Computed values

r2SCAN ΔSCF on r2SCAN+rVV10 geometries gives a C atom (bonded to H and 2 C; one of 4 alike) of intact adsorbed benzotriazole on dried amorphous SiO2, with strained, exposed Si and 1.4 free OH per nm² (coverage 0.69 per nm²) (remark: not checked against measurements; one small patch, and a learned potential made the glass; the surface is metastable, as it has a lower form) a core-level C 1s binding-energy shift (relative to C bonded to H and 2 C in gaseous benzotriazole, a mean over 4 such atoms) of 0.76 eV, an initial-state part of the C 1s shift (relative to C bonded to H and 2 C in gaseous benzotriazole, a mean over 4 such atoms) of 1.48 eV and a final-state (screening) part of the C 1s shift (relative to C bonded to H and 2 C in gaseous benzotriazole, a mean over 4 such atoms) of -0.72 eV.